[GGA-PBEsol] BaPbNb2O6 [Fm-3m], neutral Pb-on-Nb antisite, 30-atom cell, from the pure elements: defect formation energy = 4.35 eV
[GGA-PBEsol] CsSi [Cmcm], neutral N interstitial, 36-atom cell, Cs-rich: defect formation energy = -0.26 eV
[GGA-PBEsol] SnSi4C5 [I-4], neutral C-on-Si antisite, 40-atom cell, from the pure elements: defect formation energy = 3.72 eV
[r²SCAN] YSc₃AlN₅ [Cm], neutral N-site vacancy (VN) (next to 4 Sc and 2 Y), 50-atom simulation cell, with respect to the elemental phases: defect formation energy = 4.05 eV
[GGA-PBE] HfZr₃Si₄S₄ [I4mm], neutral interstitial Si (Siᵢ), 24-atom simulation cell, with respect to the elemental phases (remark: doubtful: it includes the strain energy of another functional's geometry): defect formation energy = 5.02 eV
[PET-MAD-S 1.6 (machine-learned potential)] C54 TiSi₂, neutral Ti-site vacancy (VTi), Si-rich case, periodic cell with 36 atoms: defect formation energy = 2.47 eV
[GGA-PBE] In2Ga2AlP5 [Cm], neutral P vacancy (site 5 of 5), 30-atom cell, from the pure elements (remark: doubtful: it includes the strain energy of another functional's geometry): defect formation energy = 2.82 eV
[WC] Cu₂GaAlO₄ [P-3m1], neutral Ga-site vacancy (VGa), 32-atom simulation cell, with respect to the elemental phases (remark: doubtful: it includes the strain energy of another functional's geometry): defect formation energy = 6.89 eV
[GGA-PBEsol] Ga₄PAs₃ [R3m], neutral P-site vacancy (VP), 32-atom simulation cell, with respect to the elemental phases (remark: doubtful): defect formation energy = 2.99 eV
[GGA-PBEsol] perovskite BaZrS₃ [Pnma], neutral S-site vacancy (VS) (next to 1 Zr), 40-atom simulation cell, with respect to the elemental phases: defect formation energy = 3.13 eV
[GGA-PBE] WSiC2 [R3m], neutral C vacancy (4-fold site), 28-atom cell, from the pure elements (remark: doubtful: it includes the strain energy of another functional's geometry): defect formation energy = 0.22 eV
[GGA-PBE] HfSnO₄ [Cmmm], neutral Hf on the Sn site (HfSn), in-plane biaxial strain of +1.6%, (100)-oriented ({110} in the tetragonal setting), supercell size 24 atoms, elemental reference states (remark: doubtful): defect formation energy = -5.57 eV
[PW91] layered hexagonal AlN [P63/mmc], neutral Li interstitial, 32-atom cell, N-rich (remark: doubtful: it includes the strain energy of another functional's geometry): defect formation energy = 4.45 eV
[SevenNet-0 (machine-learned potential)] Ga₅AlP₆ [P3m1], neutral Ga on the P site (GaP) (site 2 of 6), 36-atom simulation cell, with respect to the elemental phases: defect formation energy = 1.45 eV
[PBE+D3(BJ)] TaMoS₄ [P-6m2], neutral S on the Mo site (SMo), 24-atom simulation cell, with respect to the elemental phases: defect formation energy = 5.42 eV
[GGA-PBEsol] nisbite (NiSb₂), neutral Sb-site vacancy (VSb), Ni-rich case, periodic cell with 24 atoms: defect formation energy = 1.72 eV